DFT results

With DD-PBE0 on HSE06 geometries, we obtain for the Al_In–Mo_In center in bixbyite In2O3 (space group Ia-3) (charge +2, spin 1/2, on the In site with 6 O at a mean 2.18 Å and the In site with 6 O at a mean 2.19 Å, about C1 symmetry, nucleus: In with 6 O at 2.11 to 2.28 Å, 3.38 Å from the atom with the most spin) a ¹¹⁵In nuclear quadrupole coupling constant of 139 MHz and a net spin within the atom's Voronoi cell of 0.011 electrons.